{"formula": "bare, unpassivated NiSi(010) (space group No. 62, Pnma setting, b shortest)", "case": "Br atom (bonded to H, and to Ni of the surface) of intact adsorbed HBr, 0.89 nm⁻² coverage", "xc": "r2SCAN on r2SCAN+rVV10 geometries", "remark": "the thin slab distorts; the surface is metastable, as it has a lower form; at best metastable, as a reacted form is lower", "Bader atomic charge q(Br) in the electronic ground state [e]": -0.11, "Bader charge on core-ionised Br, counting the hole's positive charge [e]": 0.24, "extra electrons in the adsorbate's Bader volumes with the core hole relative to the ground state (overestimate of charge transfer)": 0.64}
{"formula": "gaseous (COF)2", "case": "name: oxalyl fluoride", "xc": "binary-encounter-Bethe (BEB) theory on Hartree-Fock orbitals with an ωB97M-V threshold", "remark": "not checked against measurements", "electron-impact ionisation rate coefficient for Maxwellian electrons at kT = 2 eV [m³/s]": 2e-17, "electron-impact ionisation rate coefficient for Maxwellian electrons at kT = 3 eV [m³/s]": 2.8e-16, "electron-impact ionisation rate coefficient for Maxwellian electrons at kT = 5 eV [m³/s]": 3.1e-15, "electron-impact ionisation rate coefficient for Maxwellian electrons at kT = 10 eV [m³/s]": 2.6e-14}
{"formula": "tetragonal ZrO₂ (P42/nmc) containing 12.5 at.% Ge (cation basis) aggregated on adjacent cation sites", "case": "fully relaxed Zr₂₈Ge₄O₆₄ supercell", "xc": "r2SCAN+rVV10", "average Born effective charge of Ge [e]": 4.21, "average Born effective charge of Zr [e]": 5.40, "average Born effective charge of O [e]": -2.62}
{"formula": "gaseous WOF2", "xc": "PBE0-D3(BJ)", "W-L bond length (L = F donor atom, central W) [Å]": 1.832, "W-L bond length (L = O donor atom, central W) [Å]": 1.666, "IAO charge on the central W [e]": 1.43, "Bader atomic charge at the W centre [e]": 2.17}